Calculated properties

LAK with a full core hole on r²SCAN geometries run on gallium zinc oxide (amorphous, 1 Ga per 2 Zn), O atom (neighbours Ga at 1.87 Å (which has 4 O), Ga at 1.95 Å (4 O), Zn at 2.07 Å (4 O), Zn at 2.16 Å (4 O); 2.89 Å from the defect) at an O vacancy (charge +2; the missing O was bonded to 3 Zn; nearest metals Zn at 2.1 Å, Zn at 2.7 Å, Zn at 2.7 Å, Ga at 3.2 Å and Zn at 3.3 Å) (remark: such values missed their lab check; a learned potential made the glass; includes a lasting rearrangement of the glass) finished: oxygen K-edge absorption threshold shift ΔE relative to the same atom in the absence of the defect = -0.20 eV, ΔE_centroid (O K-edge XAS, relative to the same atom without the defect) = -0.05 eV